Computed values

[GGA-PBE] cubic BAs [F-43m]: static dielectric constant κ = 10
[EAM (force field)] AgNiCu₂ [R3̄m, No. 166]: softest optical mode frequency at q = 0 (negative if unstable) = 52.40 cm⁻¹